{"formula": "Mo(110)/m-HfO2(010)/Mo(110) stack with 5.6 extra O atoms per nm²", "case": "added Mg atom (bonded to 7 O at 2.02 to 2.48 Å; 3.2 Å into the monoclinic HfO2(010) from the electrode's outer plane) at Mg on Hf's site (3.2 Å into the monoclinic HfO2(010) from the electrode's outer plane) in a stack", "xc": "r2SCAN ΔSCF", "remark": "atoms' shifts narrowly missed their lab check; one small model of the interface; the oxide's binding energies are probably too high", "Mg 2p BE (vs. E_F, calibrated to one measured line) [eV]": 49.84}